Computed values

HSE06@PBE run on In2O3 (indium oxide) (Pbcn, No. 60) finished: calculated band gap = 2.2 eV [experimental value: In2O3 (cubic, Ia-3): band gap = 2.8 eV]
DFT-r2SCAN run on ZrPtSe4 (P2/m, No. 10), 2D slab, N = 4 layers (remark: doubtful: the cells may differ in a second way, such as a distortion that only some of them made, so their differences needn't come from the stated change) finished: ionization potential = 5.3 eV